Computed values

According to PBEsol, ordered Sn1.5Ge1.5C (R3m) (remark: doubtful: the cell and its end members may not have kept one structure) has a Sn3C5–Sn3Ge5 mixing energy (P-43m endmembers as reference) of 147.1 meV per atom.